SnSiS$_2$Se$_2$ (space group C2/m); rev-vdW-DF2; ΔH$_f$: -0.39 eV per atom
Cs2NiIClBr2 (space group Pm); DFT-HSE06; D$_{calc}$: 3.515 g/cm3; average nearest-neighbor distance: 2.701 Å; lattice parameter along the a axis: 7.919 Å; unit-cell parameter b: 4.895 Å; unit-cell parameter c: 7.920 Å; β (conventional cell): 95.71 degrees
HfZrMo4O16 (space group C2); DFT-PBEsol (remark: doubtful: two programs disagree under PBEsol); reflectivity at 589 nm: 19.75 %; extinction coefficient k at 193 nm: 1.236
Cd$_3$ZnSe$_3$Te (space group Pm); DFT-r2SCAN; m$_e$*: 0.10 m_0
HfTiTa$_2$Si$_4$ (space group Pmmm), at the lattice parameters of HfTiV$_2$Si$_4$; optB88-vdW; N(E) within ~0.2 eV of E$_F$: 0.480 states/eV per atom
ε-FeSi (space group P2$_1$3), uniaxially strained by +3% along [110], zero transverse strain; PET-MAD-S 1.6+D3(BJ) (machine-learned potential); strain energy: 11.33 meV/atom; uniaxial normal stress (compression negative): 11.10 GPa
AuCuGaAl (space group F$\bar{4}$3m), at the lattice parameters of NiCuGaAl; DFT-r2SCAN; calculated energy band gap: 0.00 eV
delafossite CuGaO$_2$ (space group R$\bar{3}$m), uniaxially strained by +1.5% along [11$\bar{2}$0], zero transverse strain; AM05 (remark: doubtful); hole eff. mass (directional harmonic avg.): 1.114 m_0
NbPd$_2$ (space group Immm), uniaxial strain ε = +2% along [100]; DFT-PBEsol; N(E) within ~0.2 eV of E$_F$: 0.623 states/eV per atom; mean Fermi speed: 5.184 10⁵ m/s; strain energy: 3.382 meV/atom; uniaxial normal stress (compression negative): 3.115 GPa
CrAsS$_4$ (space group C2/m), C2 before optimization; CAM-B3LYP; calculated energy band gap: 4.15 eV
Nb$_5$C$_4$N (space group R$\bar{3}$m); MACE-MPA-0 (machine-learned potential); V/N: 11.3 Å^3/atom
PbMg2O3 (space group Immm); DFT-PBEsol; m$_e$*: 0.29 m_0
Mn$_3$O (space group P6$_3$22); DFT-PBEsol (remark: not the ground state); V/N: 9.7 Å^3/atom
MnFe$_3$ (space group Pmma); DFT (LDA); net spin moment: 1.70 μB per atom
C14H10N2 (space group P21/c); mBEEF; calculated minimum direct band gap: 2.833 eV
SmRhP (space group I41md); DFT-r2SCAN; N(E) within ~0.2 eV of E$_F$: 1.273 states/eV per atom; spin polarization near the Fermi level: 57.14 %; largest atomic spin magnetic moment: 5.184 Bohr magnetons
Sr$_2$NiCuAs$_2$ (space group P$\bar{6}$m2); DFT-r2SCAN; ΔH$_f$: -0.91 eV per atom
SmIr3B (space group Pm-3m); PBEsol+SOC; net spin moment: 1.00 μB per atom
In$_2$CN$_2$O$_2$ (space group P$\bar{3}$m1); DFT-PBEsol; m$_e$*: 0.40 m_0
Nb$_3$Al$_2$Mo$_4$ (space group P$\bar{3}$m1), uniaxial strain ε = -3% along [1$\bar{1}$00]; PET-MAD-S 1.6 (machine-learned potential); strain energy: 10.07 meV/atom; uniaxial normal stress (compression negative): -6.707 GPa
Cs$_5$AuO$_2$Te (space group P4/mmm), uniaxially strained by +1.5% along [001], zero transverse strain; revTPSS; E$_{onset}$ (α = 10 μm⁻¹): 2.796 eV; reflectivity at 589 nm: 13.65 %; refractive index at 589 nm: 2.170; extinction coefficient k at 589 nm: 0.050; refractive index at 193 nm: 1.427; extinction coefficient k at 193 nm: 0.975
LuHgSn$_2$ (space group P4/nmm), at the lattice parameters of LuGaSn$_2$; DFT-r2SCAN; average nearest-neighbor distance: 3.074 Å; mean distance d$_{avg}$ of the 12 nearest atoms from the Hg site: 3.130 Å
YScTl2S4 (space group P2/m); DFT-HSE06; calculated minimum direct band gap: 2.081 eV; Voigt–Reuss–Hill shear modulus: 29.43 GPa; VRH-averaged elastic modulus E: 73.99 GPa; ν$_{VRH}$: 0.257; aggregate compressional wave velocity V$_P$: 4.002 km s⁻¹; transverse acoustic velocity v$_T$ in polycrystalline form: 2.288 km s⁻¹
Al5N4As (space group R-3m); DFT-HSE06; calculated energy band gap: 0.00 eV